We ran DFT-HSE06 on Cu8Pt2Rh (C2/m) and found that its D(E) averaged from about 0.4 eV below to about 0.4 eV above E_F is 0.265 states/eV per atom.